First-principles data

formula; space group; theory; remark; result
orthorhombic ordered In₀.₅Ga₀.₅F₂; Cmcm, No. 63; r²SCAN; elastically unstable; "elastic constant (C11) 139 GPa; elastic constant (C12) 21.8 GPa; elastic constant (C13) 22.6 GPa; elastic constant (C22) 41.9 GPa; elastic constant (C23) 38.8 GPa; elastic constant (C33) 120 GPa"
monoclinic Fe₄P₃; C2/m, No. 12; r²SCAN; -; "elastic constant (C44) 102 GPa; elastic constant (C55) 98.7 GPa; elastic constant (C66) 120 GPa; elastic constant (C15) -17.1 GPa; elastic constant (C25) 27.2 GPa; elastic constant (C35) 22.3 GPa"
orthorhombic Ca₅In₂; Ibam, No. 72; r²SCAN; -; "elastic constant (C44) 23.5 GPa; elastic constant (C55) 21.1 GPa; elastic constant (C66) 24.4 GPa"
trigonal BaMnSnF₆; P3, No. 143; r2SCAN+U; -; elastic constant (C15) 4.1 GPa